Simulation summary

| Formula | Symmetry | Method | Bulk modulus B0 [GPa] |
|---|---|---|---|
| BaPb(BO3)2 | R-3 | r2SCAN meta-GGA | 96 |
| MgMnAsO6 | P-31c | r2SCAN+U | 149 |
| RbTlBr2 (rubidium thallium bromide) | P4/mmm | r2SCAN+rVV10 | 24 |
| magnesium tetrafluoroborate (Mg(BF4)2) | C2/m | r2SCAN+rVV10 | 20 |
| cesium tellurite (Cs2TeO3) | P321 | r2SCAN+rVV10 | 24 |
| La2Ir3CuGa4 intermetallic | P-4m2 | r2SCAN meta-GGA | 130 |
| Y3ScP4 (yttrium scandium phosphide) | P2/c | r2SCAN meta-GGA | 92 |
| C10H18N2O7 | Pc | r2SCAN+rVV10 | 23 |